Computed values

With DFT (LDA), we obtain for Ba2Pb2As2O in I4/mmm (remark: doubtful: it includes the strain energy of another functional's geometry) a heat of formation of -0.99 eV atom⁻¹.
Calculations on calcium copper boride (CaCu3B) in No. 99 with DFT-PBEsol yield a heat of formation of -0.05 eV atom⁻¹.
With PET-OMat-S (machine-learned potential), we obtain for NbSi5C6 in No. 156 a heat of formation of -0.11 eV atom⁻¹.
With LAK, we obtain for lithium lead sulfide (Li2PbS3) in No. 44 (remark: doubtful: it includes the strain energy of another functional's geometry) a heat of formation of -0.91 eV atom⁻¹.
With DFT-PBEsol, we obtain for VTa2NbC4 in Pmmm a heat of formation of -0.60 eV atom⁻¹.
Calculations on the V-Fe compound VFe3 in No. 221 with DFT-r2SCAN (remark: doubtful) yield a heat of formation of 0.05 eV atom⁻¹.
Calculations on K2Al2Po3Te in No. 42 with PET-MAD-S 1.6 (machine-learned potential) yield a heat of formation of -0.80 eV atom⁻¹.
Calculations on LaCu2Ag3 in P6/mmm with DFT-PBEsol yield a heat of formation of -0.11 eV atom⁻¹.